Relaxed structures from a DFT study of a Si vacancy near the interface of HfO2/SiO2 on Si(110)

They can include metastable forms and reference structures, such as a clean host or a free molecule. Learned potentials proposed many of the starting structures, and made any amorphous part.

A periodic cell (H4Hf34O130Si121, charge +1, net moment 1 μB), relaxed in r2SCAN:
289
Lattice="10.8885 0 0 0 11.549 0 -0.6497 0.8591 35.8661" pbc="T T T"
Si 2.365 5.755 0.194
Si 7.998 5.893 0.279
Si 1.155 7.815 0.343
Si 6.667 7.853 0.279
Si 2.53 9.766 0.266
Si 7.853 9.924 0.322
Si 6.735 3.856 0.368
Si 6.45 0.268 0.519
Si 8.063 1.933 0.549
Si 2.547 2.025 0.455
Si 1.07 3.834 0.541
Si 1.201 0.106 0.604
Si 3.884 5.831 2.114
Si 5.265 7.775 2.21
Si 5.312 3.935 2.291
Si 9.307 5.851 2.287
Si 10.692 7.792 2.307
Si 3.851 9.671 2.255
Si 9.291 9.728 2.259
Si 5.137 0.081 2.405
Si 3.878 2.049 2.387
Si 9.4 1.965 2.453
Si 10.661 3.922 2.463
Si 10.735 11.588 2.51
Si 2.545 5.834 4.148
Si 6.617 3.922 4.247
Si 7.968 5.847 4.228
Si 1.149 7.745 4.239
Si 6.576 7.745 4.187
Si 2.527 9.648 4.238
Si 7.954 9.664 4.203
Si 2.494 2.008 4.296
Si 7.944 1.969 4.292
Si 1.156 3.938 4.342
Si 6.593 11.589 4.252
Si 1.199 11.584 4.387
Si 3.863 5.808 6.134
Si 5.231 7.719 6.125
Si 9.313 9.643 6.14
Si 3.883 1.968 6.192
Si 9.319 1.959 6.221
Si 5.238 3.894 6.157
Si 9.31 5.829 6.17
Si 10.699 7.728 6.178
Si 3.885 9.646 6.175
Si 5.229 11.581 6.165
Si 10.668 3.902 6.266
Si 10.676 11.576 6.267
Si 7.915 9.606 8.037
Si 2.514 1.948 8.133
Si 7.95 1.936 8.149
Si 6.607 3.872 8.068
Si 2.524 5.778 8.115
Si 7.948 5.806 8.089
Si 1.176 7.719 8.104
Si 6.529 7.699 8.074
Si 2.522 9.645 8.12
Si 6.585 11.554 8.077
Si 1.156 3.865 8.195
Si 1.168 11.562 8.179
Si 9.294 9.619 9.923
Si 3.928 1.938 9.991
Si 5.266 3.851 10.001
Si 9.39 5.78 9.957
Si 5.115 7.711 9.987
Si 10.7 7.713 10.012
Si 5.205 11.54 9.987
Si 9.372 1.908 10.055
Si 3.828 5.725 10.108
Si 3.771 9.663 10.127
Si 10.669 11.504 10.08
Si 10.702 3.839 10.158
Si 6.633 7.703 11.737
Si 6.788 3.859 11.808
Si 8.018 5.836 11.815
Si 7.943 9.653 11.828
Si 1.173 7.566 11.941
Si 6.564 11.568 11.877
Si 8.009 1.848 11.971
Si 2.501 5.653 12.119
Si 2.357 9.593 12.105
Si 0.881 3.802 12.31
Si 0.556 11.174 12.277
Si 1.508 1.646 13.162
Si 5.287 3.94 13.501
Si 9.547 9.716 13.541
Si 5.037 11.784 13.611
Si 3.727 2.157 13.719
Si 5.447 7.898 13.686
Si -0.188 7.717 13.808
Si 4.025 9.697 13.783
Si 4.096 5.893 13.886
Si 9.051 6.044 13.89
Si 8.842 2.235 14.146
Si 10.315 4.129 14.207
H 5.788 0.477 14.845
O 0.968 1.396 14.755
O 6.531 8.424 14.812
H 8.04 6.235 14.963
O 8.819 9.7 15.049
O 5.719 3.791 15.135
O 3.422 2.652 15.309
O 0.615 7.853 15.266
O 8.167 1.518 15.412
O 3.632 5.354 15.399
O 3.912 9.385 15.417
O 0.289 4.32 15.598
O 0.563 10.455 15.554
Si 7.403 9.34 15.823
Si 4.265 3.917 15.941
Si 1.277 11.879 15.929
O 6.851 10.835 16.162
O 2.833 11.54 16.257
Si 0.708 9.041 16.36
Si 7.566 0.634 16.7
Si 3.355 10.074 16.757
Si 0.022 4.536 17.174
O 7.372 8.545 17.216
O 2.103 9.118 17.175
O 0.64 0.805 17.309
O 9.609 5.479 17.405
O 6.462 1.468 17.548
O 4.271 3.877 17.528
O 10.489 8.862 17.521
O 8.803 11.812 17.653
O 10.56 3.126 17.869
O 1.296 5.219 17.899
O 4.351 10.151 18.026
Si 0.548 1.915 18.453
O 7.156 6.011 18.52
Si 8.737 5.87 18.695
Si 10.476 8.317 19.043
Si 6.486 1.896 19.131
O 1.977 2.374 19.061
O 9.085 7.45 19.113
Hf 6.906 8.036 19.072
O 7.289 3.265 19.29
Hf 3.647 3.821 19.404
Si 1.368 5.816 19.441
O 0.784 7.331 19.441
Hf 9.141 11.277 19.525
O 4.834 8.088 19.562
Si 4.218 9.647 19.589
O -0.123 1.171 19.753
O 4.996 2.137 19.801
O 2.936 5.782 19.796
O 7.727 9.739 19.773
O 7.277 0.731 19.987
O 10.383 9.597 20.028
O 8.992 5.073 20.073
O 2.74 9.917 20.148
O 0.582 4.81 20.404
O 5.05 4.871 20.495
O 5.245 10.314 20.641
Hf 7.022 4.63 20.706
O 6.735 6.822 20.925
Hf 1.656 1.519 21.134
O 3.017 3.055 21.186
Hf 4.517 6.749 21.361
O 9.033 11.381 21.548
Hf 6.921 10.836 21.572
O 3.224 0.555 21.847
Hf 10.128 4.892 21.922
Hf 4.631 2.181 22.019
O 6.429 3.14 22.038
O 3.106 8.045 21.983
O 0.754 11.265 22.016
O 9.62 7.417 22.064
Hf 10.027 9.483 22.223
Hf 2.523 10.068 22.163
O 8.073 5.122 22.517
O 7.851 9.238 22.473
O 5.718 12.075 22.633
O 9.519 3.039 22.656
O 3.485 5.671 22.778
Hf 7.752 7.196 22.777
O 1.06 2.227 22.865
O 0.623 5.599 23.032
O 0.973 8.841 22.959
O 5.648 7.503 23.056
Hf 10.159 0.977 23.244
Hf 1.849 7.056 23.47
O 3.791 2.967 23.746
Hf 7.642 3.04 23.726
O 3.858 10.074 23.756
O 8.295 1.138 23.9
O 9.768 10.551 23.871
O 6.023 4.771 24.426
Hf 4.056 4.905 24.53
Hf 4.953 8.554 24.629
O 6.384 10.175 24.605
Hf 5.057 11.739 24.596
O 8.368 6.86 24.738
O 6.082 1.966 24.779
Hf 1.958 2.341 24.776
O 3.397 7.197 24.829
O 0.229 1.177 25.023
O 3.208 0.815 25.272
O 2.119 4.326 25.288
O 0.733 6.862 25.374
Hf 8.346 10.551 25.458
O 8.009 3.608 25.638
Hf 7.194 5.521 26.005
O 5.9 7.143 25.999
O 9.863 9.306 26.038
Hf 9.852 7.41 26.122
O 8.9 12.066 26.508
O 4.574 9.302 26.611
O 5.389 11.852 26.648
Hf 6.506 2.405 26.729
O 3.921 5.47 26.652
Hf 1.774 5.711 26.827
O 1.646 2.069 26.899
O 7.436 9.768 27.074
Hf -0.059 12.082 27.061
O 4.449 2.593 27.194
O 8.628 6.19 27.317
Hf 3.313 0.822 27.424
O 6.257 4.344 27.372
O 1.774 10.872 27.396
Hf 4.493 7.389 27.467
O 0.175 4.678 27.579
O 2.488 7.594 27.61
Hf 5.81 10.229 27.942
O -0.073 7.421 27.985
Hf 1.143 9.069 28.271
Hf 4.439 4.213 28.417
O -0.385 1.763 28.5
O 6.859 1.777 28.542
O 2.497 4.574 28.48
O -0.485 10.46 28.499
Hf 1.075 3.061 28.715
Hf 9.793 5.685 28.973
O 4.924 6.095 29.032
O 5.387 8.54 28.963
O 4.353 11.463 29.018
O 2.663 1.833 29.277
O 8.033 11.342 29.589
O 8.275 4.638 29.733
Si 9.482 10.647 29.829
Si 7.332 1.213 29.964
O 0.213 4.346 30.143
O 1.725 8.963 30.093
O 4.697 3.307 30.31
O 9.101 9.197 30.337
Hf 4.126 1.149 30.612
O 9.768 6.778 30.625
O 8.377 2.207 30.668
Hf 5.352 7.221 30.657
O 6.057 0.941 30.916
O -0.507 11.459 30.894
Si 8.185 3.765 31.085
O 7.223 7.483 31.08
Si 8.775 7.895 31.209
O 3.979 8.399 31.391
Si 2.384 8.479 31.507
O 0.403 2.298 31.64
Si 0.057 3.887 31.708
Si 5.192 4.044 31.719
O 4.81 5.588 31.725
O 6.793 3.915 31.888
O 1.794 7.027 31.928
Si -0.236 0.88 32.139
O 9.402 4.113 32.125
O 3.303 11.761 32.142
O 1.126 4.624 32.67
O 1.972 9.5 32.68
O 4.427 3.062 32.803
O 9.011 8.306 32.76
O 9.276 1.079 32.96
Si 2.276 11.015 33.149
O 0.862 11.79 33.125
Si 1.293 6.162 33.185
O -0.18 6.572 33.686
Si 9.564 7.619 34.09
Si 4.333 2.976 34.433
Si 8.919 1.047 34.522
O 2.27 6.347 34.493
O 2.731 10.899 34.723
O 2.788 2.966 34.922
O 8.395 6.815 34.874
O 8.096 11.229 34.862
O 5.014 1.603 34.988
O 8.12 2.395 34.959
O 5.087 4.32 34.968
H 5.097 8.67 34.967
O 10.221 8.76 35.038
O -0.584 1.071 35.314
H -0.545 4.529 35.283

A periodic cell (H4Hf34O130Si121, charge +2), relaxed in r2SCAN:
289
Lattice="10.8885 0 0 0 11.549 0 -0.6497 0.8591 35.8661" pbc="T T T"
Si 2.401 5.839 0.194
Si 8.025 5.995 0.32
Si 1.182 7.9 0.347
Si 6.718 7.972 0.315
Si 2.552 9.855 0.279
Si 6.769 3.956 0.403
Si 7.908 10.036 0.388
Si 2.591 2.126 0.514
Si 1.246 0.21 0.64
Si 6.503 0.378 0.574
Si 8.113 2.044 0.579
Si 1.108 3.929 0.582
Si 3.933 5.954 2.124
Si 5.31 7.904 2.238
Si 5.361 4.057 2.333
Si 9.348 5.974 2.32
Si 10.739 7.909 2.333
Si 3.889 9.796 2.276
Si 9.346 9.851 2.328
Si 3.935 2.168 2.432
Si 5.188 0.197 2.459
Si 9.452 2.087 2.485
Si 10.706 4.048 2.5
Si 10.788 0.162 2.564
Si 2.608 5.978 4.166
Si 6.628 7.892 4.215
Si 6.65 0.174 4.305
Si 2.554 2.143 4.333
Si 8.001 2.103 4.327
Si 6.672 4.057 4.287
Si 8.015 5.988 4.257
Si 1.205 7.885 4.266
Si 2.58 9.791 4.27
Si 8.013 9.803 4.275
Si 1.223 4.08 4.362
Si 1.256 0.175 4.451
Si 3.938 5.972 6.149
Si 5.298 0.184 6.222
Si 3.944 2.115 6.221
Si 5.3 4.043 6.201
Si 9.373 5.981 6.184
Si 5.295 7.896 6.154
Si 10.757 7.884 6.213
Si 3.938 9.812 6.211
Si 9.38 9.806 6.224
Si 9.386 2.108 6.255
Si 10.731 4.055 6.274
Si 10.747 0.179 6.358
Si 2.579 2.099 8.142
Si 6.67 4.034 8.122
Si 2.589 5.95 8.111
Si 8 5.981 8.086
Si 1.244 7.899 8.134
Si 6.634 7.9 8.079
Si 8.03 2.102 8.186
Si 1.231 4.027 8.187
Si 2.587 9.823 8.169
Si 8.019 9.814 8.157
Si 6.65 11.734 8.151
Si 1.215 11.729 8.323
Si 9.455 5.983 9.921
Si 5.319 4.006 10.041
Si -0.121 7.914 10.049
Si 5.231 7.882 9.967
Si 3.921 2.117 10.058
Si 9.452 2.093 10.099
Si -0.143 4.057 10.116
Si 3.931 5.913 10.072
Si 3.889 9.823 10.147
Si 9.396 9.831 10.099
Si 5.273 11.725 10.065
Si -0.111 11.723 10.347
Si 8.114 5.943 11.781
Si 6.695 7.791 11.765
Si 2.45 2.204 11.901
Si 6.846 4.012 11.85
Si 1.279 7.858 11.941
Si 8.062 2.006 11.987
Si 2.579 5.934 12.031
Si 7.947 9.797 11.958
Si 6.596 11.746 12.002
Si 1.074 4.067 12.14
Si 2.553 9.829 12.161
Si 1.287 11.808 12.388
Si 5.414 4.113 13.592
Si 3.878 2.381 13.652
Si 5.435 7.922 13.667
Si 5.107 0.427 13.776
Si 9.229 5.891 13.803
Si 4.078 5.996 13.839
Si -0.008 7.577 13.838
Si 9.215 9.15 13.834
Si 4.189 9.83 13.867
O 0.934 0.526 14.045
Si 8.969 2.198 14.142
Si 10.56 3.983 14.175
H 8.293 6.096 14.94
O 6.501 8.198 14.877
H 5.779 0.822 15.018
O 3.299 2.837 15.156
O 5.673 3.986 15.255
O 3.532 5.509 15.337
O 0.741 7.635 15.302
O 8.274 1.434 15.373
O 8.754 9.169 15.371
O 4.082 9.393 15.473
O 0.333 4.26 15.646
Si 1.175 11.621 15.611
O 0.408 10.186 15.667
Si 4.136 4.068 15.897
Si 7.206 9.159 15.964
O 6.874 10.748 15.971
O 2.7 11.378 16.132
Si 0.755 8.795 16.439
Si 7.596 0.516 16.621
O 0.572 1.089 16.694
Si 3.354 10.015 16.766
Si -0.065 4.459 17.211
O 2.185 8.958 17.154
O 9.475 5.351 17.378
O 6.986 8.504 17.374
O 6.515 1.37 17.476
O 4.087 3.945 17.467
O -0.303 8.514 17.597
O 8.793 11.575 17.564
O 10.499 3.047 17.904
O 1.155 5.206 17.957
O 4.281 10.186 18.069
Si 0.565 1.77 18.18
O 7.047 5.907 18.575
Si 8.633 5.761 18.689
O 1.973 2.198 18.873
Si 6.47 1.807 19.071
O 8.977 7.344 19.098
Hf 6.797 7.924 19.237
Si 10.417 8.124 19.15
O 7.256 3.181 19.265
O -0.045 0.849 19.407
Hf 3.602 3.718 19.361
Si 1.27 5.637 19.547
Hf 9.089 11.136 19.484
O 4.722 8.018 19.593
Si 4.155 9.595 19.611
O 4.962 2.053 19.703
O 0.641 7.125 19.717
O 2.847 5.649 19.845
O 7.688 9.629 19.828
O 7.242 0.629 19.918
O 10.322 9.472 20.025
O 8.944 4.988 20.073
O 2.671 9.844 20.154
O 0.537 4.521 20.431
O 4.978 4.754 20.491
O 5.212 10.233 20.648
Hf 6.954 4.531 20.705
Hf 1.577 1.383 21.013
O 6.631 6.704 20.976
O 2.919 2.921 21.085
Hf 4.406 6.643 21.384
O 8.995 11.329 21.502
Hf 6.879 10.792 21.585
O 3.142 12.018 21.784
Hf 10.059 4.722 21.916
Hf 4.539 2.106 21.974
O 6.361 3.041 22.021
O 3.019 7.963 21.995
O 0.671 11.18 21.964
O 9.508 7.394 22.056
Hf 9.948 9.414 22.223
Hf 2.437 9.983 22.168
O 8.019 5.033 22.511
O 7.754 9.19 22.507
O 5.626 12.02 22.613
O 9.433 2.916 22.657
O 0.992 2.121 22.766
O 3.385 5.58 22.778
Hf 7.684 7.115 22.812
O 0.51 5.541 23.003
O 0.889 8.77 22.968
O 5.563 7.422 23.066
Hf 10.101 0.896 23.221
Hf 1.75 6.978 23.479
O 3.728 2.901 23.684
Hf 7.55 2.943 23.733
O 3.766 10.012 23.752
O 8.206 1.022 23.87
O 9.714 10.495 23.861
O 5.968 4.697 24.426
Hf 4.002 4.847 24.531
Hf 4.874 8.493 24.624
O 6.286 10.125 24.603
Hf 4.965 11.686 24.578
Hf 1.878 2.29 24.716
O 8.314 6.776 24.744
O 6.021 1.895 24.785
O 3.323 7.109 24.823
O 0.163 1.144 24.99
O 3.119 0.784 25.238
O 2.067 4.272 25.254
O 0.662 6.813 25.371
Hf 8.262 10.538 25.435
O 7.946 3.536 25.631
Hf 7.142 5.454 26.017
O 5.844 7.084 25.99
O 9.741 9.26 26.016
Hf 9.784 7.37 26.135
O 8.847 12.047 26.486
O 3.88 5.408 26.645
O 4.495 9.236 26.598
O 5.269 11.805 26.63
Hf 6.444 2.345 26.737
Hf 1.738 5.665 26.806
O 1.574 2.046 26.87
O 7.355 9.8 27.073
Hf -0.123 12.065 27.053
O 4.397 2.562 27.187
O 8.569 6.149 27.326
Hf 3.237 0.801 27.403
O 6.218 4.281 27.394
O 1.722 10.84 27.371
Hf 4.441 7.332 27.465
O 0.128 4.672 27.574
O 2.428 7.538 27.609
Hf 5.71 10.197 27.924
O -0.151 7.434 27.998
Hf 1.107 9.048 28.278
Hf 4.389 4.171 28.43
O -0.443 1.748 28.492
O 6.806 1.675 28.531
O 2.45 4.547 28.469
O -0.509 10.462 28.5
Hf 1.02 3.043 28.701
O 5.331 8.499 28.944
Hf 9.757 5.678 28.987
O 4.89 6.052 29.032
O 4.278 11.432 29.006
O 2.62 1.83 29.251
O 8.021 11.301 29.646
O 8.246 4.616 29.731
Si 9.484 10.641 29.852
Si 7.296 1.166 29.972
O 0.188 4.342 30.138
O 1.722 8.973 30.093
O 4.654 3.287 30.337
O 9.171 9.172 30.35
Hf 4.087 1.131 30.586
Hf 5.34 7.213 30.646
O 8.33 2.185 30.659
O 9.731 6.741 30.662
O 6.011 0.908 30.914
O -0.512 11.474 30.911
Si 8.161 3.742 31.083
O 7.205 7.526 31.071
Si 8.767 7.895 31.225
O 3.978 8.398 31.389
Si 2.384 8.492 31.509
O 0.416 2.308 31.643
Si 0.044 3.895 31.709
Si 5.175 4.044 31.73
O 4.802 5.59 31.721
O 6.774 3.905 31.889
O 1.781 7.045 31.929
O 9.382 4.087 32.12
O 3.276 11.785 32.139
Si -0.235 0.899 32.151
O 1.096 4.651 32.678
O 1.986 9.512 32.691
O 8.995 8.323 32.775
O 4.429 3.113 32.861
O 9.292 1.137 32.991
O 0.845 11.791 33.147
Si 1.286 6.187 33.191
Si 2.268 11.032 33.156
O -0.174 6.615 33.715
Si 9.581 7.675 34.108
Si 4.361 3.06 34.483
O 2.276 6.389 34.493
Si 8.968 1.152 34.56
O 2.741 10.949 34.728
O 8.422 6.886 34.923
O 8.173 11.33 34.946
O 8.153 2.496 34.986
O 2.818 3.063 34.979
O 5.118 4.407 35.013
H 5.152 8.809 35.001
O 10.25 8.827 35.041
O 5.041 1.694 35.058
O -0.53 1.228 35.346
H -0.506 4.604 35.327

A periodic cell (H4Hf34O130Si121, charge +2), relaxed in r2SCAN:
289
Lattice="10.8885 0 0 0 11.549 0 -0.6497 0.8591 35.8661" pbc="T T T"
Si 2.383 5.844 0.182
Si 8.006 6 0.298
Si 1.161 7.908 0.332
Si 6.69 7.976 0.3
Si 2.539 9.859 0.266
Si 6.747 3.96 0.383
Si 7.883 10.038 0.372
Si 2.568 2.131 0.487
Si 1.225 0.211 0.636
Si 6.477 0.384 0.559
Si 8.094 2.046 0.559
Si 1.081 3.937 0.561
Si 3.908 5.959 2.112
Si 5.286 7.908 2.226
Si 5.337 4.06 2.311
Si 9.319 5.982 2.303
Si 10.714 7.914 2.314
Si 3.862 9.803 2.262
Si 9.321 9.861 2.312
Si 5.161 0.204 2.442
Si 3.904 2.176 2.409
Si 9.428 2.092 2.467
Si 10.682 4.054 2.481
Si 10.768 0.166 2.567
Si 2.588 5.984 4.153
Si 7.983 5.992 4.241
Si 1.176 7.891 4.246
Si 6.601 7.904 4.204
Si 6.617 0.184 4.287
Si 2.524 2.15 4.313
Si 7.976 2.104 4.306
Si 1.193 4.092 4.345
Si 6.644 4.059 4.265
Si 2.55 9.797 4.25
Si 7.986 9.814 4.258
Si 1.227 0.185 4.465
Si 3.914 5.979 6.14
Si 5.264 0.191 6.207
Si 3.906 2.123 6.201
Si 9.352 2.113 6.238
Si 5.276 4.041 6.18
Si 9.34 5.991 6.164
Si 5.274 7.906 6.152
Si 10.719 7.895 6.181
Si 3.901 9.823 6.187
Si 9.348 9.82 6.206
Si 10.694 4.057 6.253
Si 10.718 0.185 6.391
Si 6.621 0.195 8.13
Si 2.522 2.115 8.115
Si 6.659 4.03 8.086
Si 2.535 5.962 8.08
Si 7.967 5.98 8.072
Si 1.188 7.902 8.102
Si 6.623 7.921 8.073
Si 2.539 9.821 8.133
Si 8.028 2.088 8.182
Si 1.173 4.048 8.174
Si 8.016 9.841 8.151
Si 1.182 11.742 8.386
Si 9.363 5.99 9.94
Si 3.906 2.124 9.988
Si 5.284 4.04 9.989
Si 3.874 5.927 10.028
Si 5.214 7.856 9.961
Si 10.703 7.906 10.002
Si 5.248 11.723 10.049
Si 9.407 2.078 10.132
Si 10.675 4.059 10.093
Si 3.871 9.815 10.072
Si 9.379 9.863 10.112
Si -0.071 11.725 10.553
Si 2.499 2.462 11.833
Si 6.774 4.018 11.792
Si 8.044 5.963 11.84
Si 6.661 7.843 11.76
Si 1.178 7.811 11.903
Si 6.611 11.743 11.946
Si 8.004 2.068 11.995
Si 2.555 5.919 12.007
Si 2.542 9.681 12.014
Si 7.96 9.779 11.977
Si 0.933 4.122 12.155
Si -0.163 11.712 13.286
Si 5.313 4.074 13.529
Si 5.096 0.38 13.714
Si 3.742 2.248 13.673
Si 5.413 7.927 13.677
Si -0.118 7.708 13.818
Si 9.492 9.651 13.776
Si 4.06 9.847 13.797
Si 4.019 5.992 13.852
Si 9.212 5.95 13.855
Si 9.188 1.879 14.021
Si 10.414 3.96 14.181
O 1.181 0.431 14.269
O 6.453 8.339 14.858
H 5.703 0.72 15.004
H 8.23 6.156 14.956
O 3.202 2.766 15.152
O 5.565 3.875 15.172
O 0.788 7.731 15.211
O 8.287 1.376 15.312
O 3.469 5.444 15.324
O 8.8 9.405 15.255
O 3.926 9.395 15.378
O 0.265 4.202 15.636
Si 4.059 3.996 15.879
Si 7.314 9.23 15.912
Si 1.287 11.612 15.865
O 0.47 10.218 15.965
O 6.838 10.777 16.065
O 2.784 11.373 16.432
Si 0.83 8.726 16.488
Si 7.648 0.55 16.601
O 0.632 1.165 16.804
Si 3.409 9.918 16.82
Si -0.094 4.462 17.196
O 2.274 8.822 17.206
O 7.193 8.462 17.297
O 4.061 3.883 17.445
O 9.445 5.352 17.35
O 6.582 1.425 17.471
O -0.227 8.307 17.6
O 8.839 11.613 17.572
O 1.116 5.238 17.934
O 10.483 3.09 17.975
O 4.431 10.018 18.055
Si 0.567 1.84 18.274
O 7.065 5.888 18.581
Si 8.651 5.745 18.691
O 1.988 2.256 18.944
Si 6.525 1.815 19.069
O 8.997 7.32 19.135
Hf 6.856 7.926 19.166
Si 10.455 8.068 19.175
O 7.309 3.185 19.295
Hf 3.654 3.713 19.377
O -0.027 0.898 19.486
Si 1.288 5.596 19.538
Hf 9.129 11.136 19.47
O 4.782 7.955 19.609
Si 4.215 9.528 19.622
O 5.018 2.055 19.714
O 2.87 5.611 19.8
O 0.65 7.07 19.806
O 7.718 9.627 19.807
O 7.28 0.622 19.914
O 10.367 9.462 19.983
O 8.995 4.976 20.07
O 2.726 9.824 20.121
O 0.587 4.454 20.425
O 5.028 4.774 20.501
Hf 7.004 4.541 20.719
O 5.244 10.183 20.674
Hf 1.623 1.412 21.039
O 6.71 6.722 20.968
O 2.989 2.935 21.116
Hf 4.49 6.651 21.4
O 9.04 11.317 21.497
Hf 6.922 10.778 21.57
O 3.192 12.019 21.778
Hf 10.113 4.681 21.904
Hf 4.598 2.1 21.984
O 6.407 3.048 22.035
O 3.085 7.966 21.988
O 0.725 11.186 21.966
O 9.569 7.427 22.059
Hf 2.497 9.986 22.145
Hf 10.005 9.429 22.211
O 8.086 5.033 22.513
O 7.799 9.201 22.511
O 5.678 12.006 22.613
O 9.468 2.888 22.654
O 1.033 2.137 22.788
O 3.424 5.58 22.775
Hf 7.75 7.127 22.791
O 0.952 8.779 22.947
O 0.547 5.542 22.981
O 5.618 7.411 23.068
Hf 10.145 0.885 23.223
Hf 1.794 6.979 23.456
O 3.77 2.892 23.699
Hf 7.597 2.926 23.738
O 3.813 10.014 23.743
O 8.253 1.004 23.887
O 9.766 10.485 23.863
O 6 4.694 24.422
Hf 4.034 4.841 24.523
Hf 4.912 8.489 24.616
O 6.326 10.119 24.612
Hf 5.006 11.675 24.577
Hf 1.92 2.286 24.726
O 8.348 6.783 24.739
O 6.061 1.888 24.781
O 3.355 7.117 24.816
O 0.202 1.136 24.996
O 3.158 0.772 25.244
O 2.096 4.271 25.253
O 0.694 6.81 25.356
Hf 8.304 10.537 25.428
O 7.98 3.533 25.632
Hf 7.173 5.458 26.001
O 5.875 7.084 25.988
O 9.788 9.264 26.025
Hf 9.818 7.371 26.122
O 8.879 12.042 26.493
O 3.904 5.413 26.639
O 4.53 9.239 26.59
O 5.31 11.808 26.633
Hf 6.473 2.349 26.733
Hf 1.762 5.67 26.796
O 1.609 2.043 26.871
O 7.394 9.792 27.07
Hf -0.092 12.062 27.053
O 4.423 2.561 27.179
O 8.6 6.148 27.316
Hf 3.271 0.795 27.401
O 6.243 4.288 27.38
O 1.751 10.838 27.373
Hf 4.467 7.337 27.456
O 0.154 4.667 27.566
O 2.456 7.545 27.601
Hf 5.75 10.195 27.916
O -0.117 7.422 27.99
Hf 1.129 9.047 28.268
Hf 4.415 4.175 28.414
O -0.412 1.746 28.493
O 6.827 1.697 28.536
O 2.476 4.551 28.464
O -0.484 10.461 28.502
Hf 1.049 3.045 28.692
O 5.351 8.503 28.943
Hf 9.78 5.675 28.972
O 4.911 6.056 29.026
O 4.312 11.432 29.006
O 2.645 1.827 29.252
O 8.038 11.31 29.634
O 8.265 4.619 29.724
Si 9.497 10.642 29.843
Si 7.315 1.175 29.971
O 0.208 4.337 30.134
O 1.736 8.976 30.087
O 4.675 3.288 30.324
O 9.168 9.175 30.336
Hf 4.108 1.132 30.581
O 9.751 6.743 30.647
Hf 5.35 7.215 30.637
O 8.352 2.189 30.662
O 6.033 0.916 30.918
O -0.505 11.468 30.914
Si 8.175 3.749 31.076
O 7.218 7.511 31.061
Si 8.777 7.89 31.204
O 3.988 8.397 31.391
Si 2.394 8.497 31.503
O 0.423 2.308 31.655
Si 0.054 3.896 31.703
Si 5.187 4.047 31.715
O 4.81 5.592 31.716
O 6.786 3.91 31.883
O 1.783 7.054 31.927
Si -0.231 0.898 32.15
O 9.394 4.096 32.117
O 3.281 11.795 32.139
O 1.102 4.656 32.677
O 1.995 9.518 32.687
O 4.43 3.114 32.842
O 9 8.324 32.756
O 9.292 1.133 32.987
Si 2.272 11.039 33.148
Si 1.285 6.193 33.183
O 0.845 11.793 33.155
O -0.174 6.619 33.717
Si 9.574 7.678 34.091
Si 8.944 1.148 34.546
Si 4.342 3.064 34.46
O 2.272 6.396 34.49
O 2.739 10.955 34.726
O 8.409 6.896 34.908
O 8.133 11.333 34.923
O 5.018 1.698 35.044
O 8.131 2.497 34.968
O 2.798 3.067 34.956
O 5.095 4.41 34.997
H 5.122 8.817 34.988
O 10.233 8.836 35.027
H -0.533 4.61 35.308
O -0.571 1.211 35.363
